Simulation summary

LiAlNb2O6 (space group Pmm2), at 2 GPa
functional: r2SCAN
D(E) averaged from about 0.2 eV below to about 0.2 eV above E_F: 0.332 states/eV per atom

TaMoS4 (space group P-6m2), under +2.25% shear between [1-100] and [11-20]
functional: LDA
D(E) averaged from about 0.2 eV below to about 0.2 eV above E_F: 0.392 states/eV per atom
strain energy per atom: 2.211 meV per atom
shear stress component: 1.794 GPa

In2GaSb3 (space group P3m1)
functional: PBEsol
remark: doubtful
D(E) averaged from about 0.2 eV below to about 0.2 eV above E_F: 0.038 states/eV per atom

PtPd4CoSi3 (space group Pm)
functional: WC
D(E) averaged from about 0.2 eV below to about 0.2 eV above E_F: 0.454 states/eV per atom
spin polarisation near the Fermi level: -38.64 %
largest atomic spin magnetic moment: 0.844 μ_B

ScRu (space group Pm-3m), in the ScPt lattice
functional: RPBE
D(E) averaged from about 0.2 eV below to about 0.2 eV above E_F: 1.110 states/eV per atom
Fermi velocity averaged over the Fermi surface: 4.436 10⁵ m/s
G_H: 38.29 GPa
E_VRH: 100.9 GPa
C11: 168.6 GPa
C12: 53.63 GPa
experiment: unstrained ScRu (B2, Pm-3m): Young's modulus = 155 GPa

ordered Zr0.4Ti0.6N (space group I4/mmm)
functional: RPBE
D(E) averaged from about 0.2 eV below to about 0.2 eV above E_F: 0.449 states/eV per atom

Hf4CN3 (space group Pm-3m), (001) biaxial strain, ε = +1%
functional: r2SCAN+rVV10
D(E) averaged from about 0.2 eV below to about 0.2 eV above E_F: 0.262 states/eV per atom

RuSi (space group Fm-3m)
functional: PBE
remark: doubtful
D(E) averaged from about 0.2 eV below to about 0.2 eV above E_F: 0.283 states/eV per atom

TiHfCN (space group R3m), -0.5% [11-20] uniaxial strain
functional: rSCAN
D(E) averaged from about 0.2 eV below to about 0.2 eV above E_F: 0.297 states/eV per atom
Fermi velocity averaged over the Fermi surface: 6.712 10⁵ m/s

Fe7Ni (space group Im-3m), +1.6% biaxial strain in the (111) plane
functional: RPBE
D(E) averaged from about 0.2 eV below to about 0.2 eV above E_F: 0.790 states/eV per atom
spin polarisation near the Fermi level: -41.16 %
largest atomic spin magnetic moment: 2.676 μ_B

AlW3 (space group Fm-3m)
functional: PBEsol
D(E) averaged from about 0.2 eV below to about 0.2 eV above E_F: 0.819 states/eV per atom
Fermi velocity averaged over the Fermi surface: 4.709 10⁵ m/s

PbGe2C (space group P3m1), at a pressure of 0.5 GPa
functional: LDA
D(E) averaged from about 0.2 eV below to about 0.2 eV above E_F: 0.464 states/eV per atom

NiW2 (space group Fm-3m)
functional: PBE
D(E) averaged from about 0.2 eV below to about 0.2 eV above E_F: 1.269 states/eV per atom
Fermi velocity averaged over the Fermi surface: 3.791 10⁵ m/s

Sr2N (space group R-3m)
functional: rev-vdW-DF2
D(E) averaged from about 0.2 eV below to about 0.2 eV above E_F: 0.336 states/eV per atom
Fermi velocity averaged over the Fermi surface: 4.522 10⁵ m/s

AuAgIn2Sn6 (space group C2), in the AuCuIn2Sn6 lattice
functional: PBE
remark: doubtful
D(E) averaged from about 0.2 eV below to about 0.2 eV above E_F: 0.428 states/eV per atom

HfTaC (space group P3m1), in the TiTaC lattice
functional: WC
D(E) averaged from about 0.2 eV below to about 0.2 eV above E_F: 0.771 states/eV per atom
Fermi velocity averaged over the Fermi surface: 3.406 10⁵ m/s

LaCu2 (space group P6/mmm)
functional: r2SCAN
D(E) averaged from about 0.2 eV below to about 0.2 eV above E_F: 0.578 states/eV per atom
Fermi velocity averaged over the Fermi surface: 5.700 10⁵ m/s

Ba2TiPbO6 (space group P4/mmm)
functional: PBE
remark: doubtful
D(E) averaged from about 0.2 eV below to about 0.2 eV above E_F: 0.029 states/eV per atom

ordered NiGa0.25Al0.75 (space group P4/mmm)
functional: PBE
D(E) averaged from about 0.2 eV below to about 0.2 eV above E_F: 0.417 states/eV per atom

Ta2NbSi6 (space group C222), under +6.75% shear between [100] and [001]
functional: WC
D(E) averaged from about 0.2 eV below to about 0.2 eV above E_F: 0.379 states/eV per atom

NbWS4, 2D form, +3% in-plane biaxial strain
functional: PBE
D(E) averaged from about 0.2 eV below to about 0.2 eV above E_F: 0.409 states/eV per atom
strain energy per atom: 25.44 meV per atom
average in-plane stress (tensile positive): 4.165 N/m

TiOCl (space group Pmmn), +3% (001) biaxial strain, out-of-plane dimension fixed
functional: LDA
D(E) averaged from about 0.2 eV below to about 0.2 eV above E_F: 0.508 states/eV per atom
direction-averaged in-plane stress σ_ip (positive for tension): 6.422 GPa

HgMnSSe (space group R3m)
functional: LDA
D(E) averaged from about 0.2 eV below to about 0.2 eV above E_F: 0.543 states/eV per atom
Fermi velocity averaged over the Fermi surface: 2.745 10⁵ m/s
spin polarisation near the Fermi level: -21.07 %
largest atomic spin magnetic moment: 2.407 μ_B

GaSr2VO6 (space group P4/mmm), on the lattice of ScSr2VO6
functional: PBEsol
D(E) averaged from about 0.2 eV below to about 0.2 eV above E_F: 0.092 states/eV per atom